Simulation summary

crystal & system & theory & remark & result \\
\hline
a-SiO$_{2}$ (4.1 OH/nm²) & reaction O-[C10H23Si]* + MoCl5 → O-MoCl4* + [C10H23Si]Cl at a full inhibitor layer of (dimethylamino)dimethyl(octyl)silane (bound by SiMe2(nOct)(NMe2) + H* → SiC10H23* + C2H7N; 2.8 per nm²), 1.45 nm² of surface per supercell & optB88-vdW//r2SCAN+rVV10 & not checked against measurements; one patch of a glass that a learned potential made; the slab has a lower form & apparent barrier (transition state vs. separated reactants) 1.60 eV; activation barrier relative to the adsorbed state 2.74 eV; reaction energy from the separated reactants to the adsorbed products 0.66 eV; reaction energy from the separated reactants to the separated products 0.92 eV \\
a-HfO$_{2}$ (6.7 OH/nm²) & reaction O-H* + Hf(OiPr)4 → O-Hf(OiPr)3* + iPrOH (Hf(OiPr)4 = tetraisopropoxohafnium), surface cell area 2.39 nm², p = 10 Pa & transition-state theory on ωB97M-V//r2SCAN+rVV10 & r2SCAN+rVV10 missed its lab check on sticking probabilities; one patch of a glass that a learned potential made & base-10 logarithm of the per-site net rate in s⁻¹ at 150 °C, assuming no competing reactions -1.2; base-10 logarithm of the per-site net rate in s⁻¹ at 250 °C, assuming no competing reactions 2.3; base-10 logarithm of the per-site net rate in s⁻¹ at 350 °C, assuming no competing reactions 3.9; base-10 logarithm of the per-site net rate in s⁻¹ at 450 °C, assuming no competing reactions 4.0 \\
TiN(111) capped by 1 ML O in the next-layer N positions, with one in three O bearing H & HfCl4 adsorbed on a full inhibitor layer of 3-hexyne (bound by hexyne + H* → C6H11*; 3.1 per nm²), less one molecule per cell,, surface cell area 1.62 nm², p = 10 Pa & transition-state theory on rev-vdW-DF2//r2SCAN+rVV10 & not checked against measurements; with estimated vibrations & base-10 logarithm of the equilibrium fractional coverage of the intact adsorbate at 250 °C, without reactions -9.1 \\
clean Cu(111) & reaction C12H28NSi* + H2 → SiMe2(nOct)(NMe2) + H* at a full inhibitor layer of (dimethylamino)dimethyl(octyl)silane (bound by SiMe2(nOct)(NMe2) → SiC12H28N* + ½ H2; 1.3 per nm²), 1.48 nm² of surface per supercell & r2SCAN+rVV10 & this method missed its lab check on layers' densities and losses; crowded by its periodic images & apparent barrier (transition state vs. separated reactants) 0.42 eV; largest E$_{a}$ from a path minimum 1.02 eV \\
clean W(110) & reaction HfCl4 → HfCl3* + Cl* at a full inhibitor layer of benzoic acid (bound by PhCOOH → C7H5O2* + ½ H2; 2.0 per nm²), less one molecule per cell,, surface cell area 1.48 nm², p = 10 Pa & transition-state theory on r2SCAN+rVV10 & not checked against measurements; with estimated vibrations & log10 of the attempt frequency for reaction from the adsorbed state in s⁻¹ at 250 °C 13.1; log10 of the surface reaction rate constant relative to the adsorbed state, k in s⁻¹, T = 250 °C 8.5 \\
Ru(0001), with a quarter layer of O in hcp hollows (2×2) & reaction MoCl5 → MoCl4* + Cl*, 1.01 nm² cell, gas at 10 Pa & transition-state theory on optB88-vdW//r2SCAN+rVV10 & r2SCAN+rVV10 missed its lab check on sticking probabilities & base-10 logarithm of the per-site net rate in s⁻¹ at 150 °C, assuming no competing reactions 4.0; base-10 logarithm of the per-site net rate in s⁻¹ at 250 °C, assuming no competing reactions 3.6; base-10 logarithm of the per-site net rate in s⁻¹ at 350 °C, assuming no competing reactions 3.1; base-10 logarithm of the per-site net rate in s⁻¹ at 450 °C, assuming no competing reactions 2.7 \\
clean Mo(110) & reaction MoO2Cl2 → MoOCl2* + O* at a full inhibitor layer of butanethiol (bound by BuSH → C4H9S* + ½ H2; 5.9 per nm²), less one molecule per cell,, surface cell area 1.54 nm², p = 10 Pa & transition-state theory on optB88-vdW//r2SCAN+rVV10 & not checked against measurements; from a constrained structure, not a true saddle; its electronic state is in doubt; the top may be a constrained point on the way into the layer; with estimated vibrations & log10 of the reverse rate constant in s⁻¹ at 400 °C -8.5; log10 γ (γ = reaction probability per collision) at 400 °C -0.2 \\